| compound | space group | system | method | remark | result |
|---|---|---|---|---|---|
| Ga7AlS8 | P3m1, no. 156 | +2% biaxial strain in the (0001) plane, other dimensions held | HSE06+D3 | - | mean nearest-neighbour (NN) spacing 2.346 angstrom; min. Al–1NN distance 2.329 angstrom; distance from Al to its farthest first-shell neighbor 2.506 angstrom |
| Am2O2BrCl | P4mm | - | GGA-PBEsol | - | unit-cell parameter a 3.931 angstrom; cell parameter along the c axis 7.082 angstrom; calculated density 9.614 g/cm3; mean nearest-neighbour (NN) spacing 2.562 angstrom; min. Br–1NN distance 3.163 angstrom; distance from Br to its farthest first-shell neighbor 3.387 angstrom |
| germanium diselenide | P41212, no. 92 | - | r²SCAN | - | directionally averaged hole effective mass (harmonic mean) 0.673 mₑ; median energy of optical transitions 4.765 eV |
| Ag4Si3 | I4mm | on the lattice of Ag4Al3 | r²SCAN | doubtful | mean density of states in a window of roughly ±0.2 eV centred on E_F 0.364 states/eV per atom |
| Ti2S3Se | Pm, no. 6 | - | HSE06+D3(BJ) | doubtful: it includes the strain energy of another functional's geometry | heat of formation -1.48 eV per atom |
| Ta3CrAl2C2 | P3m1 | +2% biaxial strain in the (0001) plane | HSE06 | - | mean density of states in a window of roughly ±0.2 eV centred on E_F 0.284 states/eV per atom; total energy per atom referenced to zero strain 12.68 meV per atom; mean in-plane stress (negative in compression) 6.925 GPa |
| SrPdAuAsSb | P4/nmm, no. 129 | - | GGA-PBEsol | - | heat of formation -0.67 eV per atom |
| SrScAg2Ga2 | P-3m1, no. 164 | - | HSE06 | without LO-TO splitting | highest optical phonon frequency at Γ 208 1/cm |
| C8H18As2O4 | C2/m, no. 12 | at 2 GPa | r2SCAN+D3(BJ) | - | directionally averaged hole effective mass (harmonic mean) 3.347 mₑ |
| Ca3ScPt4 | P4/mmm | - | HSE03 | doubtful | mean density of states in a window of roughly ±0.2 eV centred on E_F 0.384 states/eV per atom |
| Ba3Bi2P4 | C2/c, no. 15 | - | TASK | - | calculated min. direct gap 1.249 eV |
| Sc4P3S | Cmmm, no. 65 | -1.6% biaxial strain in the (100) plane | r²SCAN | - | volume per atom 18.1 Å³/atom |